DFT results

orthorhombic La4ZnAg5 (Amm2, No. 38) | optPBE-vdW | computed band gap: 0.0 eV
orthorhombic C6H2F2N2O (P212121, No. 19) | rVV10 | computed band gap: 2.1 eV
trigonal Mo2CrTiN4 (P-3m1, No. 164) | PBEsol | computed band gap: 0.0 eV
orthorhombic barium disilicide (Pnma, No. 62), (010) in-plane biaxial strain of -0.75% | HSE06 | computed band gap: 1.3 eV [measured: unstrained BaSi2 (orthorhombic BaSi2 type, Pnma): band gap 1.3 eV (300 K, indirect)]